According to EAM (force field), Au (+1% uniaxial deformation along [110]) has an energy relative to the unstrained structure of 0.457 meV atom⁻¹ and a σ_uniaxial (tensile > 0) of 0.796 GPa.